DFT results

* Cr$_{2}$NbSe$_{6}$ in C2/m: r²SCAN-L magnetization M 0.6 μ_B/atom
* AlCo$_{2}$Ir in P4/mmm, (110) surface, film thickness 3.7 Å: PBEsol magnetization M 0.7 μ_B/atom
* antifluorite ReK$_{2}$Br$_{6}$: r²SCAN+SOC (remark: not the ground state) magnetization M 0.3 μ_B/atom
* GaCu$_{4}$Gd in F-43m: HSE06 magnetization M 1.2 μ_B/atom
* PtCo$_{2}$Ir in R-3m, (11-20) surface, film thickness 7.9 Å: SOGGA magnetization M 1.1 μ_B/atom
* BaYb2NiO5, (100) film, about 7 Å thick: PBEsol+SOC (remark: 4f moments left out) magnetization M 0.1 μ_B/atom
* VMgI$_{4}$ in P2/m, nanosheet, 1L: r²SCAN+D3(BJ) magnetization M 0.5 μ_B/atom
* MnPdCaGe$_{2}$ in I-4m2, (100) surface, film thickness 4.1 Å: r2SCAN magnetization M 0.9 μ_B/atom